{"compound": "NiIrO₄", "space_group": "I4₁md", "method": "r²SCAN", "N(E_F) with SOC [per eV per atom]": 0.34, "SOC-corrected cohesive energy [eV per atom]": 4.70}
{"compound": "HfP₂ (hafnium diphosphide)", "space_group": "Pnma", "method": "r²SCAN", "N(E_F) with SOC [per eV per atom]": 0.11, "SOC-corrected cohesive energy [eV per atom]": 5.27}